DFT results

Within DFT (r2SCAN), CoNi₂Si₆ (Immm, #71) is found to have a volume of 12.7 Å³ per atom.